Computed values

## Al3 Ga2 O8 (C2/m)
GGA-PBEsol results
atomic volume: 9.8 Å3/atom

## CuAlSSe (Cc), (010) surface, 15.3 Å film
PET-OMat-S (machine-learned potential) results
surface energy: 0.42 J m⁻²

## La3 Ni1 Pt2 Sn3 (P-62m)
PET-OMat-S (machine-learned potential) results
atomic volume: 23.6 Å3/atom

## Al1 Cu1 S1 Te1 (Cc), (010) surface, 4.0 Å thick film
HSE03 results
VBM depth below vacuum: 6.00 eV

## La3Fe2N3P2 (I4/mmm)
PET-OMat-S (machine-learned potential) results
remark: without LO-TO splitting
highest-frequency Γ mode without LO–TO splitting: 710 1/cm

## UAsTe (P4/nmm)
HISS results
maximum site-projected spin moment: 2.481 Bohr magnetons
experiment: UAsTe (I4/mmm): ordered moment 1.29 μB (for U, neutron diffraction)

## C9 Ru2 Ta16 (R3m), widely separated impurity pair
r²SCAN+SOC results
N(E) within ~0.4 eV of EF: 0.387 states/eV per atom

## Mo1 S8 Sn1 W2 (P-6m2), Cl_S (site 2 of 4), substituted fraction x = 1/24
r²SCAN+D3(BJ) results
ΔE_sub: 1.39 eV

## Fe2O3 (R-3c), (10-11) surface, 7.8 Å film
GGA-PBEsol results
surface energy: 1.65 J m⁻²
experiment: Fe2O3 (haematite, R-3c): mean surface energy 1.357 J/m² (surface free energy in vacuo)

## Mg2ZrIr3 (Cmmm), (010) surface, 13.4 Å film
r²SCAN results
electron work function: 4.48 eV

## Ag2 Cu5 (R-3m)
r²SCAN+D3(BJ)-ATM results
enthalpy of formation: 0.12 eV/atom

## Rh3CuAl2 (P4/mmm), neutral Cu-on-Rh antisite (8-fold site), 24-atom cell
GGA-PBEsol results
N(E) within ~0.4 eV of EF: 0.454 states/eV per atom

## Al4 Co1 Rh5 (P4/mmm), (110) surface, 4.2 Å thick film
r²SCAN results
surface energy: 2.14 J m⁻²

## CsRb3Au4 (R-3m)
GGA-PBEsol results
K0: 16 GPa

## CaSeO₃ (calcium selenite) (P2₁/c), In_Se, substituted fraction x = 1/8
HSE results
calculated max. energy gap near EF: 2.753 eV
calculated energy of the lowest unoccupied state relative to the highest occupied state: 2.341 eV
total spin moment per cell: 1 Bohr magnetons
maximum site-projected spin moment: 0.403 Bohr magnetons

## In3 Sc12 Zn1 (P4/mmm)
GGA-PBEsol results
N(E) within ~0.4 eV of EF: 1.407 states/eV per atom

## CdMg4O5 (I-4)
MACE-MPA-0 (machine-learned potential) results
K0: 98 GPa

## Ag3 Co2 Cu1 (P3m1), (11-20) surface, 8.1 Å thick film
GGA-PBEsol results
magnetization M: 0.55 μ_B/atom

## Cu3SbTe4 (I-42m)
r²SCAN results
enthalpy of formation: -0.09 eV/atom

## Ag1 Al1 Pd7 (Imm2)
MACE-MPA-0 (machine-learned potential) results
isotropic shear modulus μ (Hill approximation): 42.64 GPa
Young's modulus (Voigt–Reuss–Hill average): 116.2 GPa
Γ-point frequency of the computational cell's topmost phonon branch: 201.8 1/cm
enthalpy of mixing ΔH_mix from the I4/mmm end members Pd₈Al and Ag₈Al: -20.22 meV atom⁻¹
Poisson's ratio (Hill): 0.363
aggregate compressional wave velocity VP: 4.342 km/s

## Al3 As1 Ga1 Sb3 (P3m1), (11-20) surface, 6.4 Å thick film
GGA-PBEsol results
electron affinity (EA): 4.58 eV

## Ag4 Pt3 (R3), neutral Nᵢ, 28-atom supercell, Ag-rich conditions
r²SCAN-L results
remark: doubtful: it includes the strain energy of another functional's geometry
defect formation enthalpy ΔHf: 2.54 eV

## B1 silver chloride, (001) surface, 8.2 Å thick film
PBE0@PBE results
electron affinity (EA): 3.69 eV
experiment: AgCl (Fm-3m): electron affinity 3 eV

## dolomite-type CaB₂SnO₆, neutral Hᵢ, 40-atom supercell
r²SCAN+D3(BJ) results
total spin moment per cell: 1 Bohr magnetons